Computed values

wurtzite-stannite Cu2MgSiSe4 (110) on cubic CaO (100) by r2SCAN+rVV10 → interface separation energy 0.547 J/m^2, shortest distance across the interface 1.96 angstrom, interfacial dipole 1.66 eV
cubic YMg (100) on trigonal TiTe2 (0001), coincidence cell 2 by r2SCAN+rVV10 → interface separation energy 1.86 J/m^2, shortest distance across the interface 2.91 angstrom, ΔΦ (YMg relative to TiTe2) -1.97 eV